Si3H8 adsorbed on Si-terminated MnP-type RhSi(011) (axes b < a < c) precovered with 10.1 F per nm², surface cell area 1.58 nm²; rev-vdW-DF2 (remark: the surface itself rearranges; the layer rearranges into a lower form than its reference; the layer has a lower arrangement that the search missed; may include a further rebuilding of the surface); shortest bond from adsorbate H to surface Rh: 1.88 Å; longest Si-H bond length within the adsorbate: 1.58 Å; longest Si-Si bond length within the adsorbate: 2.36 Å